DFT results

Task: estimate the r²SCAN result for SrO2 (C2/c).
Answer: K/μ 2.15, longitudinal wave velocity 4.99 km s⁻¹, shear-wave speed cs 2.67 km s⁻¹, average speed of sound 2.98 km s⁻¹, θD 360 K and κL,min 0.95 W m-1 K-1

Q: What does r2SCAN+rVV10 give for C20H18F8I2N4O2 (P-1, triclinic)?
A: The atomic volume is 11 Å3/atom.

Task: estimate the r²SCAN result for Zr2Cu5Al (Pbam, orthorhombic).
Answer: imaginary part of the interband dielectric function at 0.5 eV 58, imaginary part of the interband dielectric function at 0.75 eV 41, imaginary part of the interband dielectric function at 1 eV 31, imaginary part of the interband dielectric function at 1.25 eV 28, imaginary part of the interband dielectric function at 1.5 eV 27 and imaginary part of the interband dielectric function at 2 eV 22

Q: What does r²SCAN give for LaRhPdSb2 (P4/nmm, tetragonal)?
A: The color coordinate L* is 70, the CIE a* is -4, the colour coordinate b* is 2 and the colour coordinate C* (CIELAB) is 4.

Q: What does r²SCAN give for Ti3NbAl3 (P6_3/m, hexagonal)?
A: The atomic volume is 16 Å3/atom.

Task: estimate the r2SCAN shifted to the HSE06 gap result for MgZrWO6 (P4_2nm, tetragonal).
Answer: n(0) 2.17, ε∞ 4.72, refractive index n (λ = 589 nm) 2.25, optical anisotropy Δn in the long-wavelength limit 0.074, birefringence at 589 nm 0.074 and Abbe's number 22

Q: What does r²SCAN give for Co2ZnAl3 (P4/mmm, tetragonal)?
A: The color coordinate L* is 79, the CIE a* is -1, the colour coordinate b* is 4 and the colour coordinate C* (CIELAB) is 4.

Q: What does r²SCAN give for Ti3Cu (P4/mmm, tetragonal)?
A: The imaginary part of the interband dielectric function at 3 eV is 14 and the imaginary part of the interband dielectric function at 5 eV is 6.8.

Task: estimate the r²SCAN result for HfTa4Nb3 (P4/mmm, tetragonal).
Answer: imaginary part of the interband dielectric function at 3 eV 16 and imaginary part of the interband dielectric function at 5 eV 17

Q: What does r²SCAN give for V6FePt (Pm-3, cubic)?
A: The EFG tensor eigenvalue Vzz for V is 2.12 ×10²¹ V/m², the electric field gradient asymmetry η at the vanadium nucleus is 0.08, the absolute value of the nuclear quadrupole coupling constant of vanadium is 2.67 MHz, the V NQR frequency ν_NQR (highest line) is 0.572 MHz, the EFG tensor eigenvalue Vzz for Fe is 0.00 ×10²¹ V/m² and the EFG tensor eigenvalue Vzz for Pt is 0.00 ×10²¹ V/m².

Q: What does r²SCAN give for Y3Mg3CuAuZn (P-6, hexagonal)?
A: The per-atom electron population of the occupied Zn(3d) states is 9.9 and the DOS-weighted average of E − EF over occupied Zn 3d states is -7.17 eV.

Task: estimate the r2SCAN+rVV10 result for BaHfS3 (barium hafnium sulfide) (C2/m, monoclinic).
Answer: per-atom electron population of the occupied Ba(5p) states 6.0, Ba 5p-band center vs. VBM (occupied states) -12.62 eV, per-atom electron population of the occupied Hf(5d) states 2.7, per-atom electron population of the occupied S(3p) states 4.9 and S 3p-band center vs. VBM (occupied states) -2.23 eV